Computed values

HSE06 hybrid DFT gives a Li-for-Ce substitution in ceria (CeO2) (space group Fm-3m) a r_min(Li–O), charge state q = +3 of 1.94 Å, a Li dopant offset from the lattice site at q = +3 of 0.82 Å, a r_min(Li–O), charge state q = +1 of 1.98 Å, a Li dopant offset from the lattice site at q = +1 of 0.80 Å, a r_min(Li–O), charge state q = 0 of 1.99 Å and a Li dopant offset from the lattice site at q = 0 of 0.58 Å.
harmonic transition-state theory on r2SCAN+rVV10//rev-vdW-DF2 gives the formation of Co(acac)2* + acac* from Co(acac)3* on Co(0001) (acac: acetylacetonate) (remark: the same calculation in rev-vdW-DF2 missed its lab check on barriers; its magnetic state may differ from rev-vdW-DF2's; close to its periodic image, so may depend on the cell's size; it probably has a faster way to split; no saddle, and the path may rise further) a decadic logarithm of the forward rate coefficient in s⁻¹ at 200 °C of 8.6, a decadic logarithm of the forward rate coefficient in s⁻¹ at 300 °C of 9.3, a decadic logarithm of the forward rate coefficient in s⁻¹ at 400 °C of 9.8, a lg(k_rev/s⁻¹) at 300 °C, site-normalised, unit coverages of 9.0 and a log10 of the reactive uptake coefficient per gas-surface collision at T = 300 °C of 0.0.
r2SCAN+rVV10 predicts that a loss peak (mostly the antisymmetric N-H stretch of hydrogen-bonded NH2 bonded to Hf and Si) in the infrared difference spectrum (after less before, reacting groups only, field normal to the surface, 20 cm-1 line width) of the step N-HfCl3* + N2H4 → N-HfCl2(NHNH2)* + HCl (earlier: HfCl4 binds at N-H and loses Cl as HCl) on β-Si3N4(0001) functionalized with NH2 at 6.0/nm² and NH at 6.0/nm² (1.5 nm² per periodic cell) (remark: not checked against measurements; the product may have lower forms) has a lost infrared intensity, normalised to one cell and quoted for a single line of matching height of 24 km/mol.
r2SCAN ΔSCF gives an In atom (neighbours O at 2.05, 2.08, 2.11, 2.13 and 2.33 Å; nearest metal Ga at 2.99 Å; 3.94 Å from the defect) at interstitial H (charge +1; as a hydroxyl; nearest metals In at 2.4 Å, In at 2.6 Å, In at 2.6 Å, In at 2.8 Å and In at 2.9 Å) in In-Ga-O in the amorphous phase (In:Ga at. ratio 3:1) (remark: not checked against measurements; a learned potential made the glass; without the cell's charged background, about 0.2 eV higher per unit of positive charge) a core-electron binding energy shift ΔCEBE of In 3d from the In mean in the defect-free film of 0.45 eV.